Computed values

formula; symmetry; system; method; remark; result
Y2CrO6; I-42m; -; DFT-r2SCAN; -; "elastic constant (C11) 182 GPa; elastic constant (C12) 109 GPa; elastic constant (C13) 105 GPa; elastic constant (C33) 210 GPa; elastic constant (C44) 8.8 GPa; elastic constant (C66) 76.4 GPa"
YMgIn; P-62m; electrons; HSE06 with spin–orbit coupling; -; "Seebeck coefficient at 300 K (doping 1e+18 per cm³) -9 μV/K; Seebeck coefficient at 300 K (doping 1e+19 per cm³) -9 μV/K; Seebeck coefficient at 300 K (doping 1e+20 per cm³) -10 μV/K; Seebeck coefficient at 300 K (doping 1e+21 per cm³) -16 μV/K"
WMoSe4; P-6m2; -; DFT-r2SCAN; -; "rms displacement along one axis (Se, 0 K) 3.6 pm; rms displacement along one axis (Se, 300 K) 7.5 pm; rms displacement along one axis (Mo, 0 K) 3.2 pm; rms displacement along one axis (Mo, 300 K) 6.8 pm; rms displacement along one axis (W, 0 K) 2.8 pm; rms displacement along one axis (W, 300 K) 6.6 pm"
AuRhSnS3; Cmcm; evaluated at temperature T = 300 K; DFT-r2SCAN; -; "median speed (heat carriers along the best direction) 2.0 km/s; median lifetime (heat carriers along the best direction) 2.4 ps"
KY(TeO3)2; Pnma; -; DFT-r2SCAN; -; "electron Frohlich coupling 4.76; electron polaron binding 218 meV; electron polaron mass 6.3 m_e; hole Frohlich coupling 5.12; hole polaron binding 237 meV; mean longitudinal polar phonon 43 meV"
MoMn2P12; C2/c; -; DFT-r2SCAN; -; formation energy -0.35 eV/atom
NaErO2; R-3m; at 300 K; DFT-r2SCAN; -; "lattice thermal conductivity (a) 13 W/(m K); lattice thermal conductivity (b) 13 W/(m K); lattice thermal conductivity (c) 4.4 W/(m K)"
ZrMnP; Pnma; -; DFT-r2SCAN; without LO-TO splitting; highest zone-center phonon frequency 379 cm-1